First-principles data

BiTa₇O₁₉ (space group P6̄c2, hexagonal) / r²SCAN / powder d: 1.01 pm/V / largest d with pump and harmonic polarised alike: 1.46 pm/V / Miller ratio: 0.011 pm/V
Mo₃Se₄S₂ (space group P3m1, trigonal) / r²SCAN / powder d: 6.34 pm/V / largest d with pump and harmonic polarised alike: 10.2 pm/V / Miller ratio: 0.005 pm/V
wurtz-stannite Li₂CdSnS₄ / r²SCAN / powder d: 5.78 pm/V / largest d with pump and harmonic polarised alike: 11.7 pm/V / Miller ratio: 0.126 pm/V
wurtz-stannite Li₂CdGeO₄ / r²SCAN / powder d: 0.74 pm/V / largest d with pump and harmonic polarised alike: 1.71 pm/V / Miller ratio: 0.061 pm/V
stillwellite-type barium borophosphate / r²SCAN / powder d: 0.01 pm/V / largest d with pump and harmonic polarised alike: 0.01 pm/V / Miller ratio: 0.001 pm/V
K₂Pb₂O₃ (space group I2₁3, cubic) / r²SCAN / powder d: 0.78 pm/V / largest d with pump and harmonic polarised alike: 1.06 pm/V / refractive index: 2.163 / Miller ratio: 0.016 pm/V
NaBe₄SbO₇ (space group P6₃mc, hexagonal) / r²SCAN / powder d: 0.23 pm/V / largest d with pump and harmonic polarised alike: 0.42 pm/V / Miller ratio: 0.024 pm/V
Zn2SnGeN4 (space group Pmn21) / r²SCAN / powder d: 2.75 pm/V / largest d with pump and harmonic polarised alike: 4.67 pm/V / Miller ratio: 0.019 pm/V
CuAlGeS₄ (space group I4̄, tetragonal) / r²SCAN / powder d: 21.8 pm/V / largest d with pump and harmonic polarised alike: 29.7 pm/V / Miller ratio: 0.162 pm/V
BaB4S7 (space group Pmn21) / r²SCAN / powder d: 8.37 pm/V / largest d with pump and harmonic polarised alike: 17.6 pm/V / Miller ratio: 0.070 pm/V
AgBO2 (space group Cc) / r²SCAN / powder d: 1.54 pm/V / largest d with pump and harmonic polarised alike: 2.21 pm/V / Miller ratio: 0.127 pm/V
Ag₃WO₃F₃ (space group R3, rhombohedral) / r²SCAN / powder d: 5.06 pm/V / largest d with pump and harmonic polarised alike: 7.41 pm/V / Miller ratio: 0.186 pm/V
o-phosphorus pentoxide / r²SCAN / powder d: 0.44 pm/V / largest d with pump and harmonic polarised alike: 0.57 pm/V / Miller ratio: 0.149 pm/V
CuGaSnS₄ (space group I4̄, tetragonal) / r²SCAN / powder d: 28.4 pm/V / largest d with pump and harmonic polarised alike: 38.9 pm/V / Miller ratio: 0.119 pm/V
AsOF (space group Cc, monoclinic) / r²SCAN / powder d: 0.95 pm/V / largest d with pump and harmonic polarised alike: 1.87 pm/V / Miller ratio: 0.126 pm/V
NH₄TiOF₃ (space group Pma2, orthorhombic) / r²SCAN / powder d: 2.06 pm/V / largest d with pump and harmonic polarised alike: 3.60 pm/V / Miller ratio: 0.198 pm/V